Computed values

## gaseous ZrS2, name: zirconium disulfide
ωB97X-D3(BJ) results
net Hirshfeld charge on the Zr atom: 0.80 e
per-atom S Hirshfeld charge: -0.40 e

## α-cristobalite SiO2(101) with 4.9 Q3 silanols (single Si-OH) per nm², reaction O-AlCl2* + H → O-AlCl* + HCl (ligand's removal by a hydrogen atom; following O-H* + AlCl3 → O-AlCl2* + HCl; the grafted Al is bonded to one O and one OH of the surface), 1.63 nm² cell
r2SCAN+rVV10 results
remark: not checked against measurements
E_ads before reaction (negative = bound): -0.10 eV
overall reaction energy, from separated reactants to separated products: 0.92 eV
reaction energy from separated reactants to adsorbed products, before desorption: 0.53 eV
desorption energy of the gas-phase product: 0.40 eV

## [Ni(NH3)5(H2O)]²⁺ + NH3 ⇌ [Ni(NH3)6]²⁺ + H2O in water
ωB97M-V/SMD//B3LYP-D4 with 12 explicit outer waters results
remark: this method missed its lab check; the method's mean absolute error on like measurements is 1.8 log units
log K for binding at 25 °C: 1.0
standard reaction Gibbs energy at 25 °C: -5.5 kJ/mol

## α-PdCl2(110), reaction Pd* + 2 Cl* + Hacac(g) → Pd vacancy + PdCl(acac)(g) + HCl(g) at a top Pd atom (originally bonded to 4 Cl), 1.55 nm² cell
RPBE//r2SCAN+rVV10 results
remark: r2SCAN+rVV10 missed its lab check on which materials etch
overall reaction energy per atom removed: 2.03 eV

## sphalerite-type GaN with Ge occupying 12.5% of the cation sublattice and compensating vacancies occupying 4.17% of it, stress-free, one quasi-random Ga40Ge6N48 cell
DFT-r2SCAN results
remark: not checked against measurements
energy relative to the wurtzite phase: 18.3 meV per formula unit

## protonolysis reaction RuF5(g) + N2H4(g) → Ru(NH2NH)F4(g) + HF(g)
PW6B95-D3(BJ)//ωB97X-D3(BJ) results
remark: the same calculation in ωB97M-V missed its lab check on activation energies
enthalpic barrier at 298 K from infinitely separated reactants along the doublet reaction path: -107.6 kJ/mol

## amorphous InGaZnO_x (In/Ga/Zn molar ratio 4/2/3), In atom (bonded to 5 O; 3.44 Å from the defect) at an O vacancy (charge 0; the missing O was bonded to 1 In, 1 Ga and 1 Zn; nearest metals In at 1.4 Å, Zn at 1.9 Å, Zn at 2.7 Å, Ga at 3.1 Å and In at 3.4 Å)
HSE06 on r2SCAN geometries results
remark: such values missed their lab check, which had only other elements; a learned potential made the glass
¹¹⁵In NMR quadrupolar coupling parameter C_Q: 225 MHz

## gaseous CH3C(NH)NH2, 10 Pa in 100 Pa of N2
unimolecular rate theory on r2SCAN-D4//PBE0-D3(BJ) results
remark: the same calculation in ωB97M-V missed its lab check on main-group rates; faster routes may be missing
log₁₀ of the overall single-step unimolecular decomposition rate (s⁻¹) at 100 °C: -23.7
log₁₀ of the overall single-step unimolecular decomposition rate (s⁻¹) at 200 °C: -15.9
log₁₀ of the overall single-step unimolecular decomposition rate (s⁻¹) at 300 °C: -10.9
log₁₀ of the overall single-step unimolecular decomposition rate (s⁻¹) at 400 °C: -7.2
temperature giving a total first-order rate constant of 0.01 s⁻¹ for one-step unimolecular decomposition: 610 °C